Simulation summary

[rev-vdW-DF2//r2SCAN+rVV10] clean Si(100) surface in the p(2×2) buckled-dimer reconstruction, etch step CF4(g) → CF3 (on 1 Si) + F (on 1 Si) (CF4 breaking its C-F bond), A = 1.18 nm² per surface cell (remark: not checked against measurements): adsorption energy of the reactant in the initial state, negative when bound = -0.16 eV, reaction energy from the separated reactants to the product = -2.69 eV